First-principles data

formula & space group & method & result \\
\hline
RhIrPt$_{2}$ & P4/nmm & DFT-r2SCAN & states at the Fermi level per eV per atom of its element (Rh 4d) 1.44; states at the Fermi level per eV per atom of its element (Ir 5d) 1.37; states at the Fermi level per eV per atom of its element (Pt 5d) 0.94 \\
Y3Pt2AgIn3 & P-62m & DFT-r2SCAN & states at the Fermi level per eV per atom of its element (Y 4d) 0.61; states at the Fermi level per eV per atom of its element (Pt 5d) 0.15; states at the Fermi level per eV per atom of its element (Ag 4d) 0.038; states at the Fermi level per eV per atom of its element (In 5s) 0.027; states at the Fermi level per eV per atom of its element (In 5p) 0.40 \\